crystal; space group; functional; B0 [GPa]
In12V3ReO28; Imm2; DFT (r2SCAN); 168